Simulation summary

LAK gives tetragonal Mo<sub>7</sub>Ag in P4/mmm, no. 123 an electronic DOS in a window of about ±0.2 eV centered on the Fermi energy of 0.792 states/eV per atom.
PET-OMAD-S (machine-learned potential) gives orthorhombic Au<sub>5</sub>Ag in Cmmm, no. 65 (remark: without LO-TO splitting) a highest phonon wavenumber at q = 0 (without LO–TO splitting) of 150 cm^-1.
HSE06 predicts that tetragonal TiMo<sub>7</sub> in P4/mmm, no. 123 has a mean atomic volume of 15 Å³ per atom.
optB88-vdW predicts that MgLa3Y2 in P4/mmm has an E<sub>f</sub> of 0.0 eV atom⁻¹.
PBEsol gives Pt4Zn in I4/m a mean atomic volume of 15 Å³ per atom.
PET-OMAD-S (machine-learned potential) gives cubic MoAl in Fd-3m, no. 227 a modulus of rigidity (Hill average) of 50.83 GPa, an E<sub>Hill</sub> of 139.9 GPa, a C<sub>11</sub> of 209.2 GPa, a C<sub>12</sub> of 178.5 GPa, a C<sub>44</sub> of 106.7 GPa and an isotropic Poisson ratio (VRH) of 0.377.
HSE06 predicts that tetragonal Au<sub>2</sub>CdSiSe<sub>4</sub> in I-42m, no. 121 has a calculated smallest direct gap of 0.434 eV and a direction-averaged hole mass m<sub>h</sub> (harmonic mean) of 0.142 mₑ.
PBEsol predicts that Cs3F2Br in P-3m1 (on the lattice of Cs3F2Cl) has a lowest zone-centre optic mode frequency (negative when imaginary) of 43.36 cm^-1, a one-third of the trace of the high-frequency dielectric tensor of 2.681, an isotropically averaged refractive index n(λ → ∞) of 1.637 and a n<sub>e</sub> − n<sub>o</sub> of 0.018.
r2SCAN+rVV10 gives monoclinic VNiSi in C2/m, no. 12 (lattice parameters set to TaNiSi values) an electronic DOS in a window of about ±0.2 eV centered on the Fermi energy of 0.781 states/eV per atom.
HSE06+D3(BJ) gives monoclinic AuAlSSe in Pm, no. 6 an E<sub>f</sub> of -0.4 eV atom⁻¹.
HSEsol+SOC predicts that monoclinic Cu<sub>2</sub>Ag<sub>5</sub> in C2/m, no. 12 (lattice parameters set to Pt<sub>2</sub>Ag<sub>5</sub> values) has an electronic DOS in a window of about ±0.2 eV centered on the Fermi energy of 0.225 states/eV per atom.
r²SCAN gives rhombohedral Sc<sub>2</sub>SiTe in R-3m, no. 166 an E<sub>f</sub> of -1.1 eV atom⁻¹.
HSE06 predicts that orthorhombic Pb<sub>3</sub>Ge<sub>5</sub> in Amm2, no. 38 (+2.25% (010) biaxial strain) has a mean atomic volume of 30 Å³ per atom.
AM05 predicts that tetragonal Ti<sub>4</sub>Mo in I4/m, no. 87 (remark: doubtful: it includes the strain energy of another functional's geometry) has an E<sub>f</sub> of 0.0 eV atom⁻¹.
OFR2 predicts that hexagonal RuNi<sub>2</sub>Cu in P-6m2, no. 187 (-0.75% strain applied along the [1-100] axis) has an electronic DOS in a window of about ±0.2 eV centered on the Fermi energy of 1.076 states/eV per atom and a Fermi velocity averaged over the Fermi surface of 3.205 10⁵ m/s.
r²SCAN predicts that monoclinic HgSb<sub>2</sub>Se<sub>2</sub>Cl<sub>2</sub> in C2/m, no. 12 (+1.6% (001) biaxial strain) has a cell length a of 15.08 Å, a b-axis lattice constant of 4.033 Å, a c-axis length of 7.216 Å, a ρ of 5.324 g/cc, a mean NN distance of 2.796 Å and a minimum first-shell distance around Se of 2.639 Å.